DFT results

Task: estimate the HSE06+SOC result for conduction-band electrons in monoclinic Hf₂Lu₂O₇ (space group No. 12).
Answer: Seebeck coefficient at 300 K (doping 1e+18 per cm³) -394 μV/K, Seebeck coefficient at 300 K (doping 1e+19 per cm³) -204 μV/K and Seebeck coefficient at 300 K (doping 1e+20 per cm³) -63 μV/K